Computed values

We ran HSE06+D3 on Ag3CuTeS in P1 and found that its atomic volume is 19.8 Å³ per atom.
When BaFe2TiO6 in Cm is calculated with r²SCAN+U, the atomic volume is 11.9 Å³ per atom.
When Cu3NiO4 in P-1 is calculated with r²SCAN+U, the atomic volume is 10.0 Å³ per atom.
We ran r²SCAN+rVV10 on BiSc2Se5 in C2/m and found that its atomic volume is 26.0 Å³ per atom.